Simulation summary

With rev-vdW-DF2, we obtain for the reaction Hf(N(CH3)2)Cp(NH)* → Hf(N(CH3)2)CpN* + H* on Hf/N-terminated HfN(100) (remark: the barrier may be too low, as DFT didn't follow the whole path) a d(N–H) at the transition state for the bond being cleaved of 1.43 Å, an abs(ν_imag) at the TS, rigid slab of 1431 1/cm, a net adsorbate charge at the transition state from Bader analysis of -0.93 e and a ZPE difference between transition state and initial state of -0.13 eV.
Calculations on NH3* → NH2* + H* on Ru(0001) already carrying 3.9 × 10¹⁴ C2H5/cm² (1.02 nm² of surface per periodic cell) with rev-vdW-DF2 yield a d(N–H) at the transition state for the bond being cleaved of 1.55 Å, an abs(ν_imag) at the TS, rigid slab of 1089 1/cm, a net adsorbate charge at the transition state from Bader analysis of -0.28 e and a ZPE difference between transition state and initial state of -0.26 eV.